{"compound": "orthorhombic Fr2PdPtH4", "space_group": "Amm2", "method": "PET-MAD-S 1.6 (machine-learned potential)", "bulk elastic modulus [GPa]": 22}
{"compound": "rhombohedral Ga5NAs4", "space_group": "R3m", "method": "PET-OMAD-S (machine-learned potential)", "bulk elastic modulus [GPa]": 74}
{"compound": "orthorhombic In3Al2P5", "space_group": "Imm2", "method": "PET-MAD-S 1.6+D3(BJ) (machine-learned potential)", "bulk elastic modulus [GPa]": 72}
{"compound": "triclinic Mo2O2Br7Cl", "space_group": "P1", "method": "HSE06+D3(BJ)", "bulk elastic modulus [GPa]": 15}
{"compound": "Ta3Mn", "space_group": "P4/mmm", "method": "PBEsol", "bulk elastic modulus [GPa]": 223}
{"compound": "cubic VZn3", "space_group": "Pm-3m", "method": "PBEsol", "bulk elastic modulus [GPa]": 138}
{"compound": "cubic MgYPdAg", "space_group": "F-43m", "method": "PET-OMAD-S (machine-learned potential)", "bulk elastic modulus [GPa]": 81}
{"compound": "rhombohedral GaAl2BAs4", "space_group": "R3m", "method": "PBEsol", "bulk elastic modulus [GPa]": 79}
{"compound": "tetragonal Hf2SiPTe2", "space_group": "P-4m2", "method": "rVV10", "bulk elastic modulus [GPa]": 50}
{"compound": "KLaBaF6", "space_group": "P3", "method": "HSE06", "bulk elastic modulus [GPa]": 50}
{"compound": "rhombohedral Rb3LaCl6", "space_group": "R-3", "method": "HISS", "bulk elastic modulus [GPa]": 14}
{"compound": "monoclinic Al4Se3S2", "space_group": "C2/m", "method": "MACE-MPA-0 (machine-learned potential)", "bulk elastic modulus [GPa]": 50}
{"compound": "AuAsTe4", "space_group": "C2/m", "method": "PBEsol", "bulk elastic modulus [GPa]": 71}
{"compound": "monoclinic RbKAuP", "space_group": "P2_1/m", "method": "PBEsol", "bulk elastic modulus [GPa]": 23}
{"compound": "orthorhombic Ba2Lu2O5", "space_group": "Ima2", "method": "MACE-MPA-0 (machine-learned potential)", "bulk elastic modulus [GPa]": 94}
{"compound": "monoclinic Cs2Rb2TlBr5", "space_group": "C2", "method": "MACE-MPA-0 (machine-learned potential)", "bulk elastic modulus [GPa]": 11}